Task: estimate the r2SCAN+rVV10 result for amorphous Hf62Zr33La5 oxide (remark: a learned potential made the glass).
Answer: Born effective charge averaged over Hf atoms 5.03 e, Born effective charge averaged over La atoms 4.36 e, Born effective charge averaged over O atoms -2.54 e and Born effective charge averaged over Zr atoms 5.15 e

Q: What does r2SCAN+rVV10 give for amorphous Hf58La23Ta19 oxide (remark: a learned potential made the glass)?
A: The Born effective charge averaged over Hf atoms is 4.94 e, the Born effective charge averaged over La atoms is 4.33 e, the Born effective charge averaged over O atoms is -2.49 e and the Born effective charge averaged over Ta atoms is 5.70 e.

Q: What does r2SCAN+rVV10 give for amorphous indium zinc oxide (Zn/(In+Zn) = 0.35) (remark: a learned potential made the glass)?
A: The Born effective charge averaged over In atoms is 3.22 e, the Born effective charge averaged over O atoms is -2.15 e and the Born effective charge averaged over Zn atoms is 2.13 e.

Task: estimate the r2SCAN+rVV10 result for amorphous silicon lanthanum zirconium oxynitride (Si$_{0.67}$La$_{0.2}$Zr$_{0.13}$O$_{1.051}$N$_{0.566}$) (remark: a learned potential made the glass).
Answer: Born effective charge averaged over La atoms 4.07 e, Born effective charge averaged over N atoms -2.47 e, Born effective charge averaged over O atoms -2.10 e, Born effective charge averaged over Si atoms 3.28 e and Born effective charge averaged over Zr atoms 4.57 e

Q: What does r2SCAN+rVV10 give for amorphous Se$_{0.47}$Sb$_{0.42}$As$_{0.11}$ (remark: a learned potential made the glass)?
A: The Born effective charge averaged over As atoms is -0.54 e, the Born effective charge averaged over Sb atoms is 2.68 e and the Born effective charge averaged over Se atoms is -2.28 e.

Q: What does r2SCAN+rVV10 give for amorphous Hf$_{0.5}$Si$_{0.29}$La$_{0.21}$O$_{x}$ (remark: a learned potential made the glass)?
A: The Born effective charge averaged over Hf atoms is 4.76 e, the Born effective charge averaged over La atoms is 4.15 e, the Born effective charge averaged over O atoms is -2.24 e and the Born effective charge averaged over Si atoms is 3.41 e.

Q: What does r2SCAN+rVV10 give for amorphous Te$_{0.5}$Sb$_{0.27}$Ga$_{0.17}$Ge$_{0.06}$ (remark: a learned potential made the glass)?
A: The Born effective charge averaged over Ga atoms is 2.43 e, the Born effective charge averaged over Ge atoms is 1.82 e, the Born effective charge averaged over Sb atoms is 1.70 e and the Born effective charge averaged over Te atoms is -1.97 e.

Q: What does r2SCAN+rVV10 give for amorphous Te$_{0.45}$Se$_{0.35}$Si$_{0.15}$Ge$_{0.05}$ (remark: a learned potential made the glass; the alloy has partly unmixed)?
A: The Born effective charge averaged over Ge atoms is 2.39 e, the Born effective charge averaged over Se atoms is -1.36 e, the Born effective charge averaged over Si atoms is 2.41 e and the Born effective charge averaged over Te atoms is 0.00 e.

Q: What does r2SCAN+rVV10 give for amorphous aluminum silicon oxynitride (Al$_{0.62}$Si$_{0.38}$O$_{0.793}$N$_{0.598}$) (remark: a learned potential made the glass)?
A: The Born effective charge averaged over Al atoms is 2.73 e, the Born effective charge averaged over N atoms is -2.25 e, the Born effective charge averaged over O atoms is -1.93 e and the Born effective charge averaged over Si atoms is 3.11 e.

Q: What does r2SCAN+rVV10 give for amorphous Sn$_{0.62}$Ga$_{0.2}$Hf$_{0.1}$Si$_{0.08}$O$_{x}$ (remark: a learned potential made the glass)?
A: The Born effective charge averaged over Ga atoms is 3.04 e, the Born effective charge averaged over Hf atoms is 4.88 e, the Born effective charge averaged over O atoms is -2.06 e, the Born effective charge averaged over Si atoms is 3.41 e and the Born effective charge averaged over Sn atoms is 4.09 e.

Task: estimate the r2SCAN+rVV10 result for amorphous SiCNH (atomic ratio Si:C:N:H = 45:23:11:21, 2.408 g/cc) (remark: a learned potential made the glass).
Answer: Born effective charge averaged over C atoms -2.51 e, Born effective charge averaged over H atoms -0.52 e, Born effective charge averaged over N atoms -2.85 e and Born effective charge averaged over Si atoms 2.25 e

Q: What does r2SCAN+rVV10 give for amorphous Se$_{0.57}$S$_{0.3}$Ge$_{0.13}$ (remark: a learned potential made the glass)?
A: The Born effective charge averaged over Ge atoms is 2.42 e, the Born effective charge averaged over S atoms is -0.68 e and the Born effective charge averaged over Se atoms is -0.19 e.

Q: What does r2SCAN+rVV10 give for amorphous Al60Y26Si14 oxynitride with 32% N (remark: a learned potential made the glass)?
A: The Born effective charge averaged over Al atoms is 2.67 e, the Born effective charge averaged over N atoms is -2.38 e, the Born effective charge averaged over O atoms is -2.10 e, the Born effective charge averaged over Si atoms is 3.01 e and the Born effective charge averaged over Y atoms is 3.66 e.

Task: estimate the r2SCAN+rVV10 result for amorphous Ti$_{0.62}$Nb$_{0.24}$Lu$_{0.14}$O$_{x}$ (remark: a learned potential made the glass).
Answer: Born effective charge averaged over Lu atoms 4.08 e, Born effective charge averaged over Nb atoms 6.22 e, Born effective charge averaged over O atoms -2.55 e and Born effective charge averaged over Ti atoms 5.10 e

Q: What does r2SCAN+rVV10 give for amorphous aluminum silicon lanthanum oxynitride (Al$_{0.49}$Si$_{0.34}$La$_{0.17}$O$_{1.477}$N$_{0.128}$) (remark: a learned potential made the glass)?
A: The Born effective charge averaged over Al atoms is 2.75 e, the Born effective charge averaged over La atoms is 3.93 e, the Born effective charge averaged over N atoms is -2.17 e, the Born effective charge averaged over O atoms is -1.90 e and the Born effective charge averaged over Si atoms is 3.14 e.

Task: estimate the r2SCAN+rVV10 result for amorphous Ge34Sb13S30Te23 (remark: a learned potential made the glass).
Answer: Born effective charge averaged over Ge atoms 2.23 e, Born effective charge averaged over S atoms -2.36 e, Born effective charge averaged over Sb atoms 2.53 e and Born effective charge averaged over Te atoms -1.93 e

Q: What does r2SCAN+rVV10 give for amorphous TaNbO$_{x}$ (Ta:Nb = 53:47) (remark: a learned potential made the glass; the cells have voids)?
A: The Born effective charge averaged over Nb atoms is 6.11 e, the Born effective charge averaged over O atoms is -2.46 e and the Born effective charge averaged over Ta atoms is 6.24 e.

Q: What does r2SCAN+rVV10 give for amorphous Si$_{0.69}$Zr$_{0.16}$Al$_{0.15}$O$_{x}$ (remark: a learned potential made the glass)?
A: The Born effective charge averaged over Al atoms is 2.81 e, the Born effective charge averaged over O atoms is -1.78 e, the Born effective charge averaged over Si atoms is 3.34 e and the Born effective charge averaged over Zr atoms is 4.30 e.

Task: estimate the r2SCAN+rVV10 result for amorphous Sn54Al24Zn22 oxide (remark: a learned potential made the glass).
Answer: Born effective charge averaged over Al atoms 2.93 e, Born effective charge averaged over O atoms -2.01 e, Born effective charge averaged over Sn atoms 4.00 e and Born effective charge averaged over Zn atoms 2.18 e

Q: What does r2SCAN+rVV10 give for amorphous Zn$_{0.42}$Sn$_{0.27}$Ge$_{0.18}$Al$_{0.13}$O$_{x}$ (remark: a learned potential made the glass)?
A: The Born effective charge averaged over Al atoms is 2.86 e, the Born effective charge averaged over Ge atoms is 3.45 e, the Born effective charge averaged over O atoms is -1.98 e, the Born effective charge averaged over Sn atoms is 3.96 e and the Born effective charge averaged over Zn atoms is 2.19 e.

Q: What does r2SCAN+rVV10 give for amorphous Nb$_{0.11}$Te$_{0.89}$O$_{x}$ (remark: a learned potential made the glass)?
A: The Born effective charge averaged over Nb atoms is 6.55 e, the Born effective charge averaged over O atoms is -2.29 e and the Born effective charge averaged over Te atoms is 4.47 e.

Q: What does r2SCAN+rVV10 give for amorphous lanthanum-aluminum-oxygen (20 at.% La, 20 at.% Al and 60 at.% O) (remark: a learned potential made the glass)?
A: The Born effective charge averaged over Al atoms is 2.67 e, the Born effective charge averaged over La atoms is 3.98 e and the Born effective charge averaged over O atoms is -2.22 e.

Q: What does r2SCAN+rVV10 give for amorphous Zr$_{0.43}$Ta$_{0.37}$Hf$_{0.13}$Si$_{0.07}$O$_{x}$ (remark: a learned potential made the glass)?
A: The Born effective charge averaged over Hf atoms is 5.16 e, the Born effective charge averaged over O atoms is -2.47 e, the Born effective charge averaged over Si atoms is 3.67 e, the Born effective charge averaged over Ta atoms is 5.85 e and the Born effective charge averaged over Zr atoms is 5.28 e.

Task: estimate the r2SCAN+rVV10 result for amorphous Al36Na31Si17Zr16 oxide (remark: a learned potential made the glass).
Answer: Born effective charge averaged over Al atoms 2.64 e, Born effective charge averaged over Na atoms 1.10 e, Born effective charge averaged over O atoms -1.84 e, Born effective charge averaged over Si atoms 3.06 e and Born effective charge averaged over Zr atoms 4.29 e

Task: estimate the r2SCAN+rVV10 result for amorphous Zr$_{0.79}$Ba$_{0.21}$O$_{x}$ (remark: a learned potential made the glass).
Answer: Born effective charge averaged over Ba atoms 2.84 e, Born effective charge averaged over O atoms -2.51 e and Born effective charge averaged over Zr atoms 4.94 e

Task: estimate the r2SCAN+rVV10 result for amorphous Ga$_{0.95}$Zn$_{0.05}$O$_{x}$ (remark: a learned potential made the glass).
Answer: Born effective charge averaged over Ga atoms 2.96 e, Born effective charge averaged over O atoms -1.98 e and Born effective charge averaged over Zn atoms 2.18 e

Task: estimate the r2SCAN+rVV10 result for amorphous Ta$_{0.63}$Ti$_{0.37}$O$_{x}$ (remark: a learned potential made the glass).
Answer: Born effective charge averaged over O atoms -2.58 e, Born effective charge averaged over Ta atoms 6.40 e and Born effective charge averaged over Ti atoms 5.19 e

Q: What does r2SCAN+rVV10 give for amorphous Al55Ba35B10 oxide (remark: a learned potential made the glass)?
A: The Born effective charge averaged over Al atoms is 2.54 e, the Born effective charge averaged over B atoms is 2.10 e, the Born effective charge averaged over Ba atoms is 2.60 e and the Born effective charge averaged over O atoms is -1.90 e.

Task: estimate the r2SCAN+rVV10 result for amorphous Sb27Sn8Se65 (remark: a learned potential made the glass).
Answer: Born effective charge averaged over Sb atoms 3.20 e, Born effective charge averaged over Se atoms -1.77 e and Born effective charge averaged over Sn atoms 3.58 e

Q: What does r2SCAN+rVV10 give for amorphous Se$_{0.5}$Ge$_{0.27}$Te$_{0.23}$ (remark: a learned potential made the glass)?
A: The Born effective charge averaged over Ge atoms is 2.35 e, the Born effective charge averaged over Se atoms is -1.24 e and the Born effective charge averaged over Te atoms is -0.04 e.

Q: What does r2SCAN+rVV10 give for amorphous Ti$_{0.88}$Nb$_{0.12}$O$_{x}$ (remark: a learned potential made the glass)?
A: The Born effective charge averaged over Nb atoms is 6.67 e, the Born effective charge averaged over O atoms is -2.68 e and the Born effective charge averaged over Ti atoms is 5.35 e.

Q: What does r2SCAN+rVV10 give for amorphous In61Ga39 oxide (remark: a learned potential made the glass)?
A: The Born effective charge averaged over Ga atoms is 2.98 e, the Born effective charge averaged over In atoms is 3.26 e and the Born effective charge averaged over O atoms is -2.10 e.